DFT results

We ran transition-state theory with Eckart tunneling on PW6B95-D3(BJ)//ωB97X-D3(BJ) on the bimolecular oxidative-addition reaction between RhCl(PF3)2(g) and SiH2Cl2(g) producing Rh(SiH2Cl)Cl2(PF3)2(g) (remark: the same calculation in ωB97M-V missed its lab check on rates; overstated, as the saddle lies below the reactants; may be far slower at low pressure) and found that its log₁₀[k_∞(100 °C)/(cm³ molec⁻¹ s⁻¹)] is -10.5, its log₁₀[k_∞(200 °C)/(cm³ molec⁻¹ s⁻¹)] is -11.6, its log₁₀[k_∞(300 °C)/(cm³ molec⁻¹ s⁻¹)] is -12.3 and its log₁₀[k_∞(400 °C)/(cm³ molec⁻¹ s⁻¹)] is -12.8. When C on N's site in wurtzite AlN (P63mc) (net spin 0 μB at charge +3 and 1 μB at charge +2) is calculated with r²SCAN (remark: one charge is never the lowest (negative U); the spin is unsure; one charge would lose its carrier to a band), the generalised configuration coordinate offset ΔQ between the +3 and +2 charge states is 2.12 amu^½ Å and the maximum ionic displacement between the +3 and +2 charge states is 0.33 Å. We ran HSE06 (partly with r2SCAN force constants) + T-matrix and Boltzmann transport on interstitial Pt in diamond cubic Si (Fd-3m) (neutral) (remark: the same calculation in r2SCAN missed its lab check; rough, as it's largely extrapolated to long waves; from a small supercell, whose images affect the defect strongly; rough, as an atom is too loosely held to be harmonic) and found that its phonon heat conductivity for 1 × 10²¹ defects per cubic centimeter at room temperature is 15.6 W m⁻¹ K⁻¹. We ran PBEsol on r2SCAN geometries on Sb on Cu's site at the top of the slip by 1/6[11-2] on (111) in Cu (Fm-3m) (remark: not checked against measurements) and found that its E_seg at the site nearest the fault plane, negative for binding is -0.179 eV. When β-Si3N4 (P63/m) (2c (on the threefold axis) N site) is calculated with GGA-PBEsol, the on-site IFC of N (softest axis) is 9.2 eV/Å², the intermediate principal on-site spring constant k_mid of nitrogen is 37.8 eV/Å² and the largest eigenvalue of the on-site force-constant matrix of N is 37.8 eV/Å². When gaseous ReH3 (name: rhenium trihydride) is calculated with B2GP-PLYP-D3(BJ)//ωB97X-D3(BJ) (remark: not checked against measurements; the ion may have a lower form), the vertical detachment energy (VDE) of the anion is 1.41 eV. We ran r2SCAN with HSE06 band edges + a polaron self-interaction correction on Si on Ti's site in cubic SrTiO3 (Pm-3m) (remark: a charge may not be stable; such peaks were too low in GaN) and found that its peak emission energy E_em for electron capture at charge +1 (if radiative) is 1.60 eV. We ran rev-vdW-DF2//r2SCAN+rVV10 on the reaction Cl* + H* → HCl(g) (recombinative desorption) at neighbouring atoms of two dimers in one row (Si-Cl and Ge-H) on H-passivated Si0.5Ge0.5(001)-2×1, except at the reaction site, pseudomorphic to Si with −2.0% in-plane strain (surface supercell of 2.36 nm²) (remark: not checked against measurements; a state with two lone dangling bonds may have a lower, spin-polarized form; one random arrangement of the alloy) and found that its overall reaction energy, products separated is 2.78 eV. When the reaction HfCp(NMe2)3 → C11H22HfN3* + H* (by C-H scission; HfCp(NMe2)3 = (cyclopentadienyl)tris(dimethylamido)hafnium) at a full inhibitor layer of pyrrole (bound by pyrrole → C4H4N* + ½ H2; 4.7 per nm²) on bare W(110) (1.48 nm² cell) is calculated with rev-vdW-DF2//r2SCAN+rVV10 (remark: not checked against measurements), the saddle-point energy relative to the isolated reactants is 0.98 eV, the E_TS − E_IS, with the adsorbed state as initial state (IS) is 1.91 eV and the transition-state destabilization by the inhibitor (positive if raised), inhibited minus uninhibited surface at their respective best sites is 3.65 eV. When interstitial hydrogen in amorphous indium zinc oxide (In:Zn = 2:1) (defect charge -1, hydroxyl bridging Zn and In via its O, with bonds of 2.06 and 2.19 Å respectively, H to next O 1.73 Å) is calculated with r²SCAN (remark: a learned potential made the glass; this method's wavenumbers just missed their lab check), the harmonic O-H stretching frequency is 3128 1/cm, the O-H bond length is 0.995 Å and the net atomic charge of H from Bader analysis is 0.61 e. When gold cluster containing 6 atoms, supported on platinum(111) (before reaction with the surface) is calculated with GGA-PBEsol (remark: the same calculation in r2SCAN+rVV10 missed its lab check; a larger cell may hold a lower, longer shape), the energy of the heaped or upright form less the flat-lying form is 0.41 eV. When C on O's site in monoclinic HfO2 (P21/c) (charge -2, at a 4-fold site of O, C1 symmetry, local vibrational mode: the only one) is calculated with r²SCAN (remark: may lie within the host's longitudinal optical band), the fractional contribution of the defect's carbon atom to the kinetic energy of the mode is 0.78. When the S + Cd system (two neutral atoms in free space) (energies in the center-of-mass system, collision at zero impact parameter, lowest state found) is calculated with scalar-relativistic PBE0 (remark: not checked against measurements), the internuclear separation at closest approach for E = 1000 eV is 0.562 Å and the internuclear separation at closest approach for E = 3000 eV is 0.3819 Å. When Ce-substituted Pbca Hf0.5Zr0.5O2 (antipolar orthorhombic), Ce/(all cations) = 6.25% (epitaxially strained to the (001) plane of the polar phase at -3% biaxial strain, in its own lowest-energy orientation, single Hf15Zr15Ce2O64 SQS) is calculated with r²SCAN (remark: not checked against measurements), the energy above the polar Pca2_1 film is -80.4 meV per formula unit. We ran B3LYP-D4/C-PCM on the intermediate in the aqueous cleavage of the Ga-As bond of Ga(OH)2(H2O)-AsH2 (a cluster model of GaAs) by water (2 further explicit waters, in pure water, hydrolysis; at this point: with the bond whole and no new group other than water on the metal) and found that its Ga-As bond distance (bond to the leaving group) is 2.494 Å. When antipolar orthorhombic (Pbca) Hf0.5Zr0.5O2 with Ga on 6.25% of the cation sites and compensating vacancies on 1.56% of the O sites (clamped to the polar phase's (111) plane at 0% biaxial strain, in its own lowest orientation, one quasi-random Hf15Zr15Ga2O63 cell) is calculated with GGA-PBEsol (remark: not checked against measurements), the energy above the polar Pca2_1 film is -2.9 meV per formula unit.